Crystal; Space group; Case; Method; Result
tetragonal MoSiSb; P4/nmm, #129; -; DFT (PBEsol); "resistivity–mean free path product in the basal plane 12.05 10⁻¹⁶ Ω m²; c-axis resistivity scaling figure of merit (ρ0λ) 20.55 10⁻¹⁶ Ω m²; Poisson's ratio νH in the Hill approximation 0.310"
tetragonal TaRh₂Ru; P4/mmm, #123; lattice fixed to that of TaRh₂Ni; DFT (PBEsol); "resistivity–mean free path product in the basal plane 7.226 10⁻¹⁶ Ω m²; c-axis resistivity scaling figure of merit (ρ0λ) 5.790 10⁻¹⁶ Ω m²"
YRuZn; P-6m2; -; DFT (PBEsol); "resistivity–mean free path product in the basal plane 14.09 10⁻¹⁶ Ω m²; c-axis resistivity scaling figure of merit (ρ0λ) 18.19 10⁻¹⁶ Ω m²"
tetragonal Sr₄ZnIn; P4/mmm, #123; -; DFT (PBEsol); "resistivity–mean free path product in the basal plane 20.92 10⁻¹⁶ Ω m²; c-axis resistivity scaling figure of merit (ρ0λ) 30.79 10⁻¹⁶ Ω m²; Poisson's ratio νH in the Hill approximation 0.210; polycrystalline P-wave velocity 3.135 km s⁻¹; transverse acoustic velocity vT in polycrystalline form 1.899 km s⁻¹; elastic-constant Debye temperature TD 187.5 K"
rhombohedral Sc₂SbSe; R3̄m, #166; -; SOGGA; "resistivity–mean free path product in the basal plane 14.78 10⁻¹⁶ Ω m²; c-axis resistivity scaling figure of merit (ρ0λ) 21.12 10⁻¹⁶ Ω m²"
hexagonal close-packed Ti; -; uniaxial strain ε = +1% along [0001]; DFT (PBEsol); "resistivity–mean free path product in the basal plane 12.80 10⁻¹⁶ Ω m²; c-axis resistivity scaling figure of merit (ρ0λ) 9.647 10⁻¹⁶ Ω m²; strain energy Es 0.749 meV per atom; axial stress under uniaxial loading (tensile positive) 1.338 GPa"
trigonal AuNiSb₂; P3̄m1, #164; -; r2SCAN meta-GGA; "resistivity–mean free path product in the basal plane 10.67 10⁻¹⁶ Ω m²; c-axis resistivity scaling figure of merit (ρ0λ) 15.95 10⁻¹⁶ Ω m²"
rhombohedral Nb₂InC; R3m, #160; -; r2SCAN meta-GGA; "resistivity–mean free path product in the basal plane 11.29 10⁻¹⁶ Ω m²; c-axis resistivity scaling figure of merit (ρ0λ) 37.44 10⁻¹⁶ Ω m²"
HfTiWPd; P4mm; -; r2SCAN meta-GGA; "resistivity–mean free path product in the basal plane 9.313 10⁻¹⁶ Ω m²; c-axis resistivity scaling figure of merit (ρ0λ) 19.61 10⁻¹⁶ Ω m²"
tetragonal GaAs; I4mm, #107; -; DFT-LDA; "resistivity–mean free path product in the basal plane 8.164 10⁻¹⁶ Ω m²; c-axis resistivity scaling figure of merit (ρ0λ) 22.42 10⁻¹⁶ Ω m²"
MoP; P-6m2; +0.5% biaxial strain in the (0001) plane; optB88-vdW; "resistivity–mean free path product in the basal plane 12.98 10⁻¹⁶ Ω m²; c-axis resistivity scaling figure of merit (ρ0λ) 9.212 10⁻¹⁶ Ω m²; strain energy Es 0.717 meV per atom; avg. in-plane stress (+ = tension) 1.801 GPa"
AuCuCoSn; P3m1; at 15 GPa; DFT (PBEsol); "resistivity–mean free path product in the basal plane 10.46 10⁻¹⁶ Ω m²; c-axis resistivity scaling figure of merit (ρ0λ) 15.03 10⁻¹⁶ Ω m²"
tetragonal Ti₂Ga; I4/mmm, #139; -; DFT (PBEsol); "resistivity–mean free path product in the basal plane 10.34 10⁻¹⁶ Ω m²; c-axis resistivity scaling figure of merit (ρ0λ) 39.65 10⁻¹⁶ Ω m²"
V2Ru3Cu; P4/mmm; -; DFT (PBEsol); "resistivity–mean free path product in the basal plane 13.66 10⁻¹⁶ Ω m²; c-axis resistivity scaling figure of merit (ρ0λ) 20.80 10⁻¹⁶ Ω m²; Poisson's ratio νH in the Hill approximation 0.316; polycrystalline P-wave velocity 6.375 km s⁻¹; transverse acoustic velocity vT in polycrystalline form 3.308 km s⁻¹; elastic-constant Debye temperature TD 469.9 K"
tetragonal Co₂AgAl₃; P4/mmm, #123; -; DFT (PBEsol); "resistivity–mean free path product in the basal plane 12.82 10⁻¹⁶ Ω m²; c-axis resistivity scaling figure of merit (ρ0λ) 11.47 10⁻¹⁶ Ω m²; Poisson's ratio νH in the Hill approximation 0.305; polycrystalline P-wave velocity 6.033 km s⁻¹; transverse acoustic velocity vT in polycrystalline form 3.197 km s⁻¹; elastic-constant Debye temperature TD 454.7 K"
rhombohedral LuTiN₂; R3̄m, #166; lattice fixed to that of YTiN₂; DFT (PBEsol); "resistivity–mean free path product in the basal plane 10.99 10⁻¹⁶ Ω m²; c-axis resistivity scaling figure of merit (ρ0λ) 9.861 10⁻¹⁶ Ω m²"
V2MoAu; P4/mmm; on the lattice of Ti2MoAu; r2SCAN meta-GGA; "resistivity–mean free path product in the basal plane 8.977 10⁻¹⁶ Ω m²; c-axis resistivity scaling figure of merit (ρ0λ) 8.889 10⁻¹⁶ Ω m²"
tetragonal ScCoNiB₂; I4̄m2, #119; -; DFT (PBEsol); "resistivity–mean free path product in the basal plane 12.97 10⁻¹⁶ Ω m²; c-axis resistivity scaling figure of merit (ρ0λ) 6.438 10⁻¹⁶ Ω m²; Poisson's ratio νH in the Hill approximation 0.223; polycrystalline P-wave velocity 8.296 km s⁻¹; transverse acoustic velocity vT in polycrystalline form 4.951 km s⁻¹; elastic-constant Debye temperature TD 760.0 K"
NiAs-type SnCu; P63/mmc; -; r2SCAN meta-GGA; "resistivity–mean free path product in the basal plane 8.614 10⁻¹⁶ Ω m²; c-axis resistivity scaling figure of merit (ρ0λ) 10.17 10⁻¹⁶ Ω m²"
hexagonal MoPt; P6̄m2, #187; lattice fixed to that of MoRu; r2SCAN meta-GGA; "resistivity–mean free path product in the basal plane 6.217 10⁻¹⁶ Ω m²; c-axis resistivity scaling figure of merit (ρ0λ) 6.284 10⁻¹⁶ Ω m²"
B2 RuAl; Pm-3m; -2.4% uniaxial strain along [001]; TASK; "resistivity–mean free path product in the basal plane 5.721 10⁻¹⁶ Ω m²; c-axis resistivity scaling figure of merit (ρ0λ) 5.186 10⁻¹⁶ Ω m²"
Pt3Ag; P4/mmm; -; r2SCAN meta-GGA; "resistivity–mean free path product in the basal plane 5.486 10⁻¹⁶ Ω m²; c-axis resistivity scaling figure of merit (ρ0λ) 9.818 10⁻¹⁶ Ω m²"
AuNiTe2; R-3m; on the lattice of AgNiTe2; r2SCAN meta-GGA; "resistivity–mean free path product in the basal plane 8.525 10⁻¹⁶ Ω m²; c-axis resistivity scaling figure of merit (ρ0λ) 11.57 10⁻¹⁶ Ω m²"
rhombohedral CdB; R3̄m, #166; -; r2SCAN meta-GGA; "resistivity–mean free path product in the basal plane 8.778 10⁻¹⁶ Ω m²; c-axis resistivity scaling figure of merit (ρ0λ) 10.18 10⁻¹⁶ Ω m²"
rhombohedral Hf₂GaN; R3m, #160; under 5 GPa pressure; r2SCAN meta-GGA; "resistivity–mean free path product in the basal plane 13.41 10⁻¹⁶ Ω m²; c-axis resistivity scaling figure of merit (ρ0λ) 22.98 10⁻¹⁶ Ω m²"
tetragonal AuInSn₂; P4mm, #99; -; r2SCAN meta-GGA; "resistivity–mean free path product in the basal plane 7.785 10⁻¹⁶ Ω m²; c-axis resistivity scaling figure of merit (ρ0λ) 10.31 10⁻¹⁶ Ω m²"
tetragonal MoIrNiZn; I4̄m2, #119; -; r2SCAN meta-GGA; "resistivity–mean free path product in the basal plane 9.322 10⁻¹⁶ Ω m²; c-axis resistivity scaling figure of merit (ρ0λ) 16.27 10⁻¹⁶ Ω m²"
tetragonal ZnZrNi₂; P4/mmm, #123; -; r2SCAN meta-GGA; "resistivity–mean free path product in the basal plane 9.173 10⁻¹⁶ Ω m²; c-axis resistivity scaling figure of merit (ρ0λ) 10.43 10⁻¹⁶ Ω m²"
tetragonal ZrNbMo; I4mm, #107; -; r2SCAN meta-GGA; "resistivity–mean free path product in the basal plane 6.998 10⁻¹⁶ Ω m²; c-axis resistivity scaling figure of merit (ρ0λ) 12.68 10⁻¹⁶ Ω m²"
Ba5Ga; P4/mmm; -; DFT (PBEsol); "resistivity–mean free path product in the basal plane 21.32 10⁻¹⁶ Ω m²; c-axis resistivity scaling figure of merit (ρ0λ) 28.90 10⁻¹⁶ Ω m²; Poisson's ratio νH in the Hill approximation 0.229; polycrystalline P-wave velocity 2.186 km s⁻¹; transverse acoustic velocity vT in polycrystalline form 1.296 km s⁻¹; elastic-constant Debye temperature TD 117.0 K"
tetragonal TiRh₂Al₃; P4/mmm, #123; -; DFT (PBEsol); "resistivity–mean free path product in the basal plane 15.20 10⁻¹⁶ Ω m²; c-axis resistivity scaling figure of merit (ρ0λ) 19.06 10⁻¹⁶ Ω m²; Poisson's ratio νH in the Hill approximation 0.268; polycrystalline P-wave velocity 6.596 km s⁻¹; transverse acoustic velocity vT in polycrystalline form 3.711 km s⁻¹; elastic-constant Debye temperature TD 509.4 K"
ZrHf2W; P4/mmm; on the lattice of ZrTi2W; r2SCAN meta-GGA; "resistivity–mean free path product in the basal plane 4.744 10⁻¹⁶ Ω m²; c-axis resistivity scaling figure of merit (ρ0λ) 9.744 10⁻¹⁶ Ω m²"